Computed values

When MgAg2SnTe4 [I-4] (+1.2% uniaxial strain along [100]) is calculated with hybrid DFT (HSE06), the cell volume per atom is 34 A^3/atom.

We ran r2SCAN+D3(BJ) on Ge3Ga3Sb3SeS2 [P31m] and found that its cell volume per atom is 26 A^3/atom.

We ran DFT-LDA on Cs2POF5 [I4mm] and found that its cell volume per atom is 18 A^3/atom.

When ordered Nb4CuAl0.5In0.5 [P422] is calculated with DFT (r2SCAN), the cell volume per atom is 17 A^3/atom.

We ran r2SCAN+rVV10+SOC on LaLuY2O6 [Pm] (-1% uniaxial strain along [100]) and found that its cell volume per atom is 14 A^3/atom.

We ran PET-MAD-S 1.6 (machine-learned potential) on In3Al2P4N [R3m] and found that its cell volume per atom is 21 A^3/atom.

We ran DFT (PBEsol) on MgCdTe2 [R3m] (-1% uniaxial strain along [0001]) and found that its cell volume per atom is 34 A^3/atom.

When NbAu5 [Cmmm] is calculated with HSE03, the cell volume per atom is 18 A^3/atom.

When AgHg2InSe4 [I-42m] (-2% biaxial strain in the (001) plane) is calculated with HISS, the cell volume per atom is 28 A^3/atom.

We ran HSE12 on MnCuAl [P4/nmm] and found that its cell volume per atom is 12 A^3/atom.

When HfNiSi2 [P4/nmm] is calculated with r2SCAN-L, the cell volume per atom is 15 A^3/atom.

We ran DFT (PBEsol) on Ti2Ag2C [R-3m] and found that its cell volume per atom is 14 A^3/atom.